{"compound": "MgCu2O3", "space_group": "Pmmn", "system": "+1% uniaxial strain along [100]", "method": "optPBE-vdW", "strain-induced change in total energy [meV atom⁻¹]": 0.658, "σ_uniaxial (tensile > 0) [GPa]": 2.279}
{"compound": "Tl4Ga3InSe8", "space_group": "#156", "system": "(0001)-plane biaxial strain: +0.5%", "method": "rev-vdW-DF2", "strain-induced change in total energy [meV atom⁻¹]": 0.263, "average in-plane normal stress (+ tensile, − compressive) [GPa]": 0.341}
{"compound": "SnGe2SSe5", "space_group": "#8", "system": "(001)-plane biaxial strain: +2.4%", "method": "rev-vdW-DF2", "strain-induced change in total energy [meV atom⁻¹]": 10.04, "average in-plane normal stress (+ tensile, − compressive) [GPa]": 2.709}
{"compound": "GaAgMgBa", "space_group": "#160", "system": "under uniaxial strain of +3.6% in the [0001] direction, other dimensions fixed", "method": "PBEsol", "remark": "doubtful", "strain-induced change in total energy [meV atom⁻¹]": 5.290}
{"compound": "Li2MgSiS4", "space_group": "I-4", "system": "+2% biaxial strain in the (001) plane, other dimensions held", "method": "r2SCAN", "remark": "doubtful: two programs disagree under PBEsol", "strain-induced change in total energy [meV atom⁻¹]": 4.351}
{"compound": "Ge3Si4C3", "space_group": "#8", "system": "(100)-plane biaxial strain: +0.5%", "method": "GFN1-xTB (tight binding)", "strain-induced change in total energy [meV atom⁻¹]": 0.477, "average in-plane normal stress (+ tensile, − compressive) [GPa]": 1.083}
{"compound": "Hf2Cr2C3", "space_group": "#160", "system": "(10-10) plane strained biaxially by +2%, remaining dimensions unchanged", "method": "r2SCAN", "strain-induced change in total energy [meV atom⁻¹]": 14.25, "average in-plane normal stress (+ tensile, − compressive) [GPa]": 9.569}
{"compound": "Hg5S3Se2", "space_group": "Cm", "system": "+2.4% uniaxial strain along [010]", "method": "r2SCAN", "strain-induced change in total energy [meV atom⁻¹]": 1.915, "σ_uniaxial (tensile > 0) [GPa]": 0.960}
{"compound": "Zn4S2SeTe", "space_group": "#156", "system": "under uniaxial strain of +2% in the [0001] direction, other dimensions fixed", "method": "SevenNet-0+D3(BJ) (machine-learned potential)", "strain-induced change in total energy [meV atom⁻¹]": 2.954, "σ_uniaxial (tensile > 0) [GPa]": 2.080}
{"compound": "SnGe2C3Si2", "space_group": "#1", "system": "(001)-plane biaxial strain: +2.4%", "method": "N12", "strain-induced change in total energy [meV atom⁻¹]": 11.80, "average in-plane normal stress (+ tensile, − compressive) [GPa]": 5.601}
{"compound": "palmierite-type Nb2Ba3O8", "space_group": "#166", "system": "(0001) plane strained biaxially by +1%, remaining dimensions unchanged", "method": "r2SCAN", "strain-induced change in total energy [meV atom⁻¹]": 1.076, "average in-plane normal stress (+ tensile, − compressive) [GPa]": 1.349}
{"compound": "ZnBeSe2", "space_group": "#8", "system": "[010] axis strained uniaxially by -0.8%", "method": "PET-OMat-S (machine-learned potential)", "strain-induced change in total energy [meV atom⁻¹]": 0.419, "σ_uniaxial (tensile > 0) [GPa]": -0.805}
{"compound": "PtBa2O2F2", "space_group": "#139", "system": "(110)-plane biaxial strain: -3.6%", "method": "r2SCAN", "remark": "doubtful", "strain-induced change in total energy [meV atom⁻¹]": 22.93}
{"compound": "Al2W3Mo2Ta", "space_group": "#5", "system": "(001) plane strained biaxially by -1.5%, remaining dimensions unchanged", "method": "PET-OMat-S (machine-learned potential)", "strain-induced change in total energy [meV atom⁻¹]": 12.18, "average in-plane normal stress (+ tensile, − compressive) [GPa]": -8.531}
{"compound": "Sn2PbSe3", "space_group": "#71", "system": "(001) plane strained biaxially by +2.25%, remaining dimensions unchanged", "method": "optPBE-vdW", "strain-induced change in total energy [meV atom⁻¹]": 8.926, "average in-plane normal stress (+ tensile, − compressive) [GPa]": 2.153}
{"compound": "Nb5Ag", "space_group": "Cmmm", "system": "+0.8% uniaxial strain along [001]", "method": "SevenNet-l3i5 (machine-learned potential)", "strain-induced change in total energy [meV atom⁻¹]": 0.173, "σ_uniaxial (tensile > 0) [GPa]": 0.382}
{"compound": "RuCo6", "space_group": "C2/m", "system": "+1% biaxial strain in the (100) plane, other dimensions held", "method": "MACE-MPA-0 (machine-learned potential)", "strain-induced change in total energy [meV atom⁻¹]": 3.084, "average in-plane normal stress (+ tensile, − compressive) [GPa]": 4.217}
{"compound": "ZnFeMnMo", "space_group": "#216", "system": "(001)-plane biaxial strain: -1.5%", "method": "CHGNet 0.3.0 (machine-learned potential)", "strain-induced change in total energy [meV atom⁻¹]": 1.840, "average in-plane normal stress (+ tensile, − compressive) [GPa]": -0.927}
{"compound": "PdPtFe4", "space_group": "#216", "system": "[001] axis strained uniaxially by +2%", "method": "MACE-MPA-0 (machine-learned potential)", "strain-induced change in total energy [meV atom⁻¹]": 2.772, "σ_uniaxial (tensile > 0) [GPa]": 3.355}
{"compound": "hexalithium uranate", "space_group": "#166", "system": "[1-100] axis strained uniaxially by +3%", "method": "BEEF-vdW", "strain-induced change in total energy [meV atom⁻¹]": 3.602, "σ_uniaxial (tensile > 0) [GPa]": 3.203}
{"compound": "In4GaP4Bi", "space_group": "#160", "system": "(0001)-plane biaxial strain: -1%", "method": "GFN1-xTB (tight binding)", "strain-induced change in total energy [meV atom⁻¹]": 1.786, "average in-plane normal stress (+ tensile, − compressive) [GPa]": -1.035}
{"compound": "L12 Pt3Ti", "system": "[110] axis strained uniaxially by -1%", "method": "PBEsol+D3(BJ)", "strain-induced change in total energy [meV atom⁻¹]": 1.764, "σ_uniaxial (tensile > 0) [GPa]": -4.028}
{"compound": "A15 V3Sn", "space_group": "Pm-3n", "system": "-1% biaxial strain in the (111) plane", "method": "PBEsol", "strain-induced change in total energy [meV atom⁻¹]": 0.153, "average in-plane normal stress (+ tensile, − compressive) [GPa]": -0.443}
{"compound": "Ti4CoNiAl5", "space_group": "Pm", "system": "-3% biaxial strain in the (010) plane", "method": "EAM (force field)", "remark": "doubtful: it relaxed to a cell whose proportions differ from the given one's by over 8%", "strain-induced change in total energy [meV atom⁻¹]": 11.66, "average in-plane normal stress (+ tensile, − compressive) [GPa]": -3.918}
{"compound": "ZnCaSr4", "space_group": "#123", "system": "(001)-plane biaxial strain: -1.2%", "method": "PET-MAD-S 1.6 (machine-learned potential)", "strain-induced change in total energy [meV atom⁻¹]": 1.072, "average in-plane normal stress (+ tensile, − compressive) [GPa]": -0.327}
{"compound": "MgZrPd2", "space_group": "Cmmm", "system": "+3% biaxial strain in the (100) plane", "method": "PET-OMAD-S (machine-learned potential)", "remark": "doubtful: it relaxed to a cell whose proportions differ from the given one's by over 8%", "strain-induced change in total energy [meV atom⁻¹]": 10.90, "average in-plane normal stress (+ tensile, − compressive) [GPa]": 3.388}
{"compound": "Pd5MnAs", "space_group": "#123", "system": "(001)-plane biaxial strain: -3%", "method": "PET-OMat-S (machine-learned potential)", "remark": "not the ground state", "strain-induced change in total energy [meV atom⁻¹]": 17.86, "average in-plane normal stress (+ tensile, − compressive) [GPa]": -6.372}
{"compound": "hexagonal La2O3", "space_group": "P-3m1", "system": "+3.6% shear strain between [0001] and [1-100]", "method": "WC", "strain-induced change in total energy [meV atom⁻¹]": 4.724, "τ [GPa]": 2.599}
{"compound": "GaFeU", "space_group": "#189", "system": "under uniaxial strain of +2.4% in the [0001] direction, other dimensions fixed", "method": "MACE-MPA-0 (machine-learned potential)", "strain-induced change in total energy [meV atom⁻¹]": 6.060, "σ_uniaxial (tensile > 0) [GPa]": 4.828}
{"compound": "full-Heusler Fe2MnSi", "system": "(001)-plane biaxial strain: +1.5%", "method": "MACE-MPA-0 (machine-learned potential)", "strain-induced change in total energy [meV atom⁻¹]": 4.312, "average in-plane normal stress (+ tensile, − compressive) [GPa]": 4.197}
{"compound": "InFe6Sb", "space_group": "#123", "system": "(001)-plane biaxial strain: +2.4%", "method": "HSE12", "remark": "doubtful", "strain-induced change in total energy [meV atom⁻¹]": 4.750, "average in-plane normal stress (+ tensile, − compressive) [GPa]": 1.527}
{"compound": "GaSrSiH", "space_group": "#156", "system": "(10-10)-plane biaxial strain: +1.2%", "method": "SOGGA", "strain-induced change in total energy [meV atom⁻¹]": 1.784, "average in-plane normal stress (+ tensile, − compressive) [GPa]": 1.369}